Simulation summary

Task: estimate the PBEsol result for Ti2N2O [Cmc2_1, no. 36].
Answer: G_Hill 27.99 GPa, Young's modulus (Voigt–Reuss–Hill average) 77.06 GPa, Poisson's ratio νH in the Hill approximation 0.376, polycrystalline P-wave velocity 7.037 km/s and polycrystalline transverse sound velocity 3.132 km/s

Task: estimate the PET-OMat-S (machine-learned potential) result for MoNiGe4 [R-3m, no. 166].
Answer: G_Hill 31.58 GPa, Young's modulus (Voigt–Reuss–Hill average) 86.75 GPa, single-crystal elastic constant C11 139.4 GPa, single-crystal elastic constant C12 107.3 GPa, single-crystal elastic constant C13 88.76 GPa and single-crystal elastic constant C33 182.6 GPa

Task: estimate the MACE-MPA-0 (machine-learned potential) result for GaAl5N3P3 [P3m1, no. 156].
Answer: G_Hill 52.08 GPa, Young's modulus (Voigt–Reuss–Hill average) 136.0 GPa, single-crystal elastic constant C11 166.8 GPa, single-crystal elastic constant C12 75.53 GPa, single-crystal elastic constant C13 86.81 GPa and single-crystal elastic constant C33 235.9 GPa

Task: estimate the SevenNet-0 (machine-learned potential) result for LuZnSn [Ima2, no. 46] (remark: doubtful: it relaxed to a cell whose proportions differ from the given one's by over 8%).
Answer: G_Hill 10.82 GPa, Young's modulus (Voigt–Reuss–Hill average) 30.72 GPa, Poisson's ratio νH in the Hill approximation 0.420, polycrystalline P-wave velocity 2.956 km/s, polycrystalline transverse sound velocity 1.100 km/s and θD from the mean sound velocity 132.2 K